DFT results

* Mo2 S3 Se1, sheet, -2.4% biaxial strain in its plane: MS2 (remark: doubtful) valence band maximum below the vacuum level 6.06 eV